First-principles data

| Formula | System | Method | Remark | Transition-state energy referenced to the reactants at infinite separation [eV] |
|---|---|---|---|---|
| amorphous MoO3 with 4.1 × 10¹⁴ OH/cm² (model of Mo native oxide) | reaction Hf(NMe2)4 → Hf(NMe2)3* + NMe2* (Hf(NMe2)4 = tetrakis(dimethylamido)hafnium), 1.46 nm² supercell | rev-vdW-DF2//r2SCAN+rVV10 | r2SCAN+rVV10 missed its lab check on barriers; from a constrained structure, not a true saddle; one patch of a glass that a learned potential made | -1.07 |